DFT results

At the r2SCAN+rVV10 level, BaAu2SnSe4 [I222] shows an electrons per atom (filled shells, Sn 5p) of 2.1, an electrons per atom (filled shells, Se 4p) of 4.7 and a band centre from the valence band top (filled shells, Se 4p) of -3.23 eV.

At the r2SCAN+U+rVV10 shifted to the HSE06 gap level, trigonal CsNpVCl6 [P312, no. 149] shows a refractive index at long wavelengths of 1.64, an electronic permittivity of 2.70, a refractive index at 589 nm of 1.67, a birefringence at long wavelengths of 0.039, a birefringence at 589 nm of 0.046 and a Abbe number of 40.